{"compound": "KCoIrCl6", "space_group": "C2", "system": "193Ir Mössbauer spectrum", "method": "r²SCAN+rVV10", "isomer shift (IS) at the Ir site relative to Ir metal [mm/s]": -1.96}
{"compound": "monoclinic La2IrAgGa", "space_group": "P21/m, monoclinic", "method": "r²SCAN", "unscreened plasma energy of the conduction electrons [eV]": 2.90, "smallest principal value of unscreened ħω_p [eV]": 2.49, "energy of the lowest-lying plasmon [eV]": 12.55, "Q_LSP (−ε′/ε″) at 633 nm": 0.10, "total solar absorptance of an opaque surface [%]": 42, "T_lum (film thickness 10 nm) [%]": 28}
{"compound": "orthorhombic AcOsH5", "space_group": "Cmcm, orthorhombic", "method": "r²SCAN", "mean Bader charge on actinium atoms [e]": 2.07, "mean Bader charge on osmium atoms [e]": 0.20, "mean Bader charge on hydrogen atoms [e]": -0.45}
{"compound": "InS", "space_group": "Pnnm", "method": "r²SCAN", "effective hole mass parallel to a [m_e]": 0.38, "effective mass of holes in the c direction [m_e]": 0.72, "hole effective mass along [010] [m_e]": 1.2}
{"compound": "monoclinic Hf4Ni2AsP", "space_group": "Pm, monoclinic", "method": "r²SCAN", "orbital-resolved DOS at EF for Hf 5d (eV⁻¹ per Hf atom)": 0.69, "orbital-resolved DOS at EF for Ni 3d (eV⁻¹ per Ni atom)": 0.45, "orbital-resolved DOS at EF for As 4s (eV⁻¹ per As atom)": 0.008, "orbital-resolved DOS at EF for As 4p (eV⁻¹ per As atom)": 0.075, "orbital-resolved DOS at EF for P 3p (eV⁻¹ per P atom)": 0.065}
{"compound": "tetragonal NiRu2Ir9", "space_group": "P4/mmm, tetragonal", "method": "r²SCAN", "average volume of nickel atoms by Bader partitioning [Å³]": 9.7, "average volume of ruthenium atoms by Bader partitioning [Å³]": 12.3, "average volume of iridium atoms by Bader partitioning [Å³]": 14.6}
{"compound": "orthorhombic LaMg5Cu2", "space_group": "Immm, orthorhombic", "method": "r²SCAN", "elastic stiffness constant C44 [GPa]": 18.1, "elastic stiffness constant C55 [GPa]": 33.1, "elastic stiffness constant C66 [GPa]": 44.0}
{"compound": "Rb8In11", "space_group": "R-3c", "method": "r²SCAN", "magnetization M [μB per atom]": 0.0}
{"compound": "monoclinic K2Cu2HfSe4", "space_group": "C2/m, monoclinic", "method": "HSE06", "calculated band gap [eV]": 0.7}
{"compound": "orthorhombic Hf3IrC", "space_group": "Cmcm, orthorhombic", "method": "r²SCAN", "Hf 5d PDOS per atom integrated over occupied states": 2.9, "barycentre of the filled part of the Hf 5d band referenced to the Fermi energy [eV]": -2.54, "Ir 5d PDOS per atom integrated over occupied states": 7.9, "barycentre of the filled part of the Ir 5d band referenced to the Fermi energy [eV]": -3.17, "C 2p PDOS per atom integrated over occupied states": 3.4, "barycentre of the filled part of the C 2p band referenced to the Fermi energy [eV]": -3.18}
{"compound": "cubic Mo6AlSn", "space_group": "Pm-3, cubic", "method": "r²SCAN", "CIE 1976 lightness": 82, "CIELAB a* (+ red, − green)": -1, "CIE b*": 2, "C*ab": 3}
{"compound": "Cs2Cd2AsP", "space_group": "P4mm", "method": "r²SCAN+rVV10", "Vzz at the Cd nucleus [×10²¹ V/m²]": -0.86, "EFG asymmetry (Cd)": 0.63, "Vzz at the As nucleus [×10²¹ V/m²]": 1.37, "EFG asymmetry (As)": 0.00, "As NQCC (absolute value) [MHz]": 10.3, "highest nuclear quadrupole resonance frequency of arsenic [MHz]": 5.16}
{"compound": "monoclinic Rb3KNp2Te6", "space_group": "C2/m, monoclinic", "method": "r²SCAN+rVV10 shifted to the HSE06 gap", "index of refraction at 589 nm for light polarized 7° from the c-axis": 2.43, "refractive index at 589 nm nearly parallel to a*": 2.76, "real part of the refractive index at 589 nm with the electric field 7° off the b axis": 2.95}
{"compound": "V3W3Al2", "space_group": "R32", "method": "r²SCAN", "normalized volume derivative of the magnetic moment, (V/M)(dM/dV)": 4.45, "bulk modulus under hydrostatic loading [GPa]": 216}
{"compound": "Ba2AgZn3", "space_group": "Cm", "method": "r²SCAN", "unscreened plasma energy of the conduction electrons [eV]": 3.58, "smallest principal value of unscreened ħω_p [eV]": 3.34, "energy of the lowest-lying plasmon [eV]": 9.91, "Q_LSP (−ε′/ε″) at 633 nm": 0.15, "total solar absorptance of an opaque surface [%]": 37, "T_lum (film thickness 10 nm) [%]": 26}
{"compound": "Y2ZnO4", "space_group": "C2/m", "method": "r²SCAN", "electron mass 11° off the c-axis [m_e]": 0.57, "electron effective mass along [010] [m_e]": 0.58, "electron mass in a direction 11° away from the perpendicular to the b–c plane [m_e]": 0.64}